{"formula": "La5Rh3Ga2", "sg": "I213, no. 199", "xc": "r²SCAN", "N(E_F) [per eV per atom]": 1.08}
{"formula": "Ca3Ga2Cl8", "sg": "C2/m, no. 12", "xc": "r2SCAN+rVV10", "energy above hull (E_hull) [meV/atom]": 101, "cohesive energy [eV per atom]": 3.92, "mass per unit volume [g/cm³]": 2.34}
{"formula": "La5Ru3Zn2", "sg": "I213, no. 199", "case": "99Ru Mössbauer effect", "xc": "r²SCAN", "ruthenium isomer shift referenced to metallic ruthenium [mm/s]": 0.04, "electric quadrupole interaction parameter eQV_zz for ruthenium [mm/s]": -1.25, "V_zz at the Ru nucleus [×10²¹ V/m²]": -16.2, "asymmetry parameter of the electric field gradient at Ru": 0.60}
{"formula": "cesium tetratellurite", "sg": "I-42d, no. 122", "xc": "r²SCAN", "in-plane (ab) electron effective mass [m_0]": 1.2, "m_e* along c [m_0]": 0.90}